Within r2SCAN+rVV10, two layers of pseudomorphic Nb on W(110) (remark: the added element's arrangement is assumed) is found to have a d-band centre of top-layer Nb with respect to EF of 0.98 eV.